{"formula": "N diffusion along the Σ13 (431)[-111] symmetric tilt grain boundary in bcc Mo", "xc": "DFT-PBEsol", "remark": "the same calculation in r2SCAN missed its lab check", "nitrogen interstitial migration energy in the [-111] direction [eV]": 0.92, "nitrogen interstitial migration energy in the [2-57] direction [eV]": 1.36}
{"formula": "N diffusion in bulk Ru", "xc": "RPBE", "remark": "the same calculation in r2SCAN missed its lab check", "interstitial N hop barrier [eV]": 0.88}
{"formula": "GB diffusion of N in the Σ5 (310)[001] symmetric tilt GB of fcc Rh", "xc": "DFT-PBEsol", "remark": "the same calculation in r2SCAN missed its lab check", "nitrogen interstitial migration energy in the [001] direction [eV]": 0.55, "nitrogen interstitial migration energy in the [1-30] direction [eV]": 1.00}
{"formula": "N diffusion along the coincidence interface of Mo(110) with N-terminated TiN(111)", "case": "14:13 coincidence cell, rotation angle 0.8°, TiN strained by 0.2% and -2.7%", "xc": "RPBE", "remark": "the same calculation in r2SCAN missed its lab check; an idealized interface", "nitrogen interstitial migration energy in the [-111] direction [eV]": 1.94, "nitrogen interstitial migration energy in the [1-12] direction [eV]": 1.94}